Simulation summary

r²SCAN predicts that a pair made of a Cl-for-O substitution and a Cl-for-O substitution (ClO–ClO) in cuprite Cu₂O (in the q = -2 charge state) has a net Bader charge of one copper atom located 4.8 Å from the center of the defect, for the higher-valued of 2 kinds of site there of 0.58 e.
HSE06 on r2SCAN+rVV10 geometries gives HfO₂ in the polar orthorhombic Pca2_1 structure with La replacing 6.25% of the cations and O vacancies on 1.56% (compensating) and 3.12% (uncompensated) of the O sites (zero stress, one Hf₃₀La₂O₆₁ special quasirandom structure (SQS)) (remark: not checked against measurements) a calculated band gap (counting any defect levels) of 1.2 eV.
r2SCAN ΔSCF on r2SCAN+rVV10 geometries predicts that a Mo atom (in ClMoO2; bonded to 2 O and Cl, and to 2 W of the surface) of reacted MoO2Cl2 (split into ClMoO2 (on W) and Cl (on W)) on W(110) slab with a p(2×1) array of O adatoms in threefold-coordinated hollows (½ monolayer) (surface coverage 0.88 nm⁻²) (remark: not checked against measurements; other products may be lower; less sure for a transition metal in a compound) has an EB(Mo 3d5/2) + Φ(adsorbate-free surface) − EB(Mo 3d5/2, Mo bonded to 2 O and 2 Cl in MoO₂Cl₂ gas) of -5.52 eV, a Mo 3d5/2 initial-state CLS (vs. Mo bonded to 2 O and 2 Cl in gas-phase MoO₂Cl₂, adsorbate-free surface work function added) of -1.56 eV and a final-state (screening) part of the Mo 3d5/2 shift (relative to Mo bonded to 2 O and 2 Cl in gaseous MoO2Cl2, after adding the adsorbate-free surface's work function) of -3.96 eV.
ωB97M-V/SMD//B3LYP-D4 gives the transition state in the aqueous oxidation of the Si-Si bond of Si(SiH3)(OH)2-SiH3 (a cluster model of silicon) by HOCl (3 further explicit waters, etchant at 1 mol/L, one-step oxidation; at this point: 2 Si-O bonds form, Si-Si breaks, O-Cl breaks and 2 H transfers) a WBI of the Si–Si bond to the leaving group of 0.86, a partial charge on the central Si from IAO population analysis of 1.10 e, an IAO charge q(Si) of the leaving atom of 0.28 e and a bond order (Wiberg) of the nascent Si–O bond of 0.39.
DD-PBE0 on HSE06 geometries predicts that a pair made of the K interstitial and a C-for-Si substitution (Kᵢ–C_Si) in α-quartz SiO₂ (charge 0, spin 1/2, about C1 symmetry, nucleus: Si with 4 O at 1.59 to 1.64 Å, 2.74 Å from the atom with the most spin) (remark: the isotropic part lacks core polarization) has a ²⁹Si Fermi contact term of -9.61 MHz and a ²⁹Si dipolar hyperfine coupling T (A∥ = a_iso + 2T) of -1.60 MHz.
r2SCAN on r2SCAN+rVV10 geometries predicts that the reaction Al-O + HBr → Al-Br + H-O of one molecule with one Al-O bond in amorphous Al2SiO5 (at one 1.81 Å bond picked as typical, with the attacked Al bonded to 4 O, and the leaving O to 3 Al at angles of 110° and 115° to the bond) (remark: barely checked against measurements; a learned potential made the glass; other bonds change too; probably about 0.2 eV too low, to judge by coupled cluster on molecules; the search is unsure in glasses with a metal; the attacked bond doesn't fully break) has a ΔE‡ (relative to the separated gas molecule and glass) of 3.43 eV and an E_act with respect to the molecule's most favorable state next to the bond of 1.20 eV.
PBE0-D3(BJ)/SMD//B3LYP-D4 predicts that the aqueous cleavage of the Si-O bond of Si(OH)3-OH by OH⁻ (1 further explicit water, etchant at 1 mol/L, associative path) (remark: this method missed its lab check; with so few waters the barrier may be far off) has a Gibbs free energy barrier at 25 °C (largest rise from the reactants or any preceding minimum) of 53.0 kJ/mol and a log10 of the pseudo-first-order Eyring rate constant per bond in s⁻¹ at 25 °C and 1 mol/L etchant of 3.5.
r²SCAN predicts that a Ga vacancy near the interface of Al2O3 on In0.5Ga0.5As(110) (5.0 Å into the In0.5Ga0.5As from interface 1, the upper (110) face of In0.5Ga0.5As against Al2O3, at a site bonded to 4 As, Fermi level at the VBM of In0.5Ga0.5As, against α-Ga) (remark: one site in one model; the defect moves or rebonds away from this site; not checked against measurements) has an E_form(q = +1) of 2.43 eV.
RPBE predicts that a Co_Al substitutional defect at the Σ9 (221)[11̄0] symmetric tilt GB in RuAl (CsCl type) (solute concentration at the boundary of 1 atom/0.80 nm²) (remark: not checked against measurements) has a solute segregation energy to the energetically preferred site from a substitutional site in bulk RuAl (negative if bound) of -0.44 eV.
G0W0@ωB97X-D3(BJ)//ωB97X-D3(BJ) predicts that gaseous Si(tBu)F2 (name: (tert-butyl)difluorosilicon) (remark: not checked against measurements) has a binding energy of the occupied level numbered 13 from the HOMO, degenerate sets counted once of 16.5 eV, a binding energy of the occupied level numbered 14 from the HOMO, degenerate sets counted once of 16.7 eV, a binding energy of the occupied level numbered 15 from the HOMO, degenerate sets counted once of 17.2 eV, a binding energy of the occupied level numbered 16 from the HOMO, degenerate sets counted once of 18.3 eV, a binding energy of the occupied level numbered 17 from the HOMO, degenerate sets counted once of 19.4 eV and a binding energy of the occupied level numbered 18 from the HOMO, degenerate sets counted once of 19.8 eV.
RPBE on rescaled r2SCAN geometries predicts that decohesion at a (100) layer of niobium atoms substituting for titanium in TiN (Fm3̄m) (Nb coverage 2.79 nm⁻², i.e. 1 per 4 surface primitive cells, neutral supercell, 2.12 Å interplanar spacing at the cut, both fracture faces terminated by Ti and N) (remark: not checked against measurements) has a change in rigid work of separation per Nb atom relative to the pure crystal of 0.06 eV, a peak cohesive stress in unrelaxed cleavage, approximated by the stress at r2SCAN's peak-stress opening of 27.5 GPa and a peak traction change Δσ_max/σ_max,0 relative to the pure crystal (estimated at the r²SCAN peak opening) of 2.0 %.
GGA-PBEsol predicts that one Pt adatom at the A step of Au(111), the step with a square microfacet has an adatom energy at the step bottom relative to the terrace of -1.172 eV.